Computed values

Within r2SCAN, CaZn6Ga2 in P4/mmm is found to have a ΔE<sub>f</sub> of -0.20 eV/atom.
Ba<sub>5</sub>SnTe<sub>6</sub> in C2/m was studied in r2SCAN+rVV10, where its computed spin-orbit-corrected direct band-gap energy equals 2.06 eV.
Within r2SCAN, La5Pb3I in P63/mcm is found to have a N(E<sub>F</sub>) of 0.43 per eV per atom.
Within r2SCAN+rVV10, orthorhombic silicon diselenide is found to have a hole effective mass along the c axis of 1.1 m_0, an effective hole mass parallel to a of 1.2 m_0 and a m<sub>h</sub>* along b of 3.4 m_0.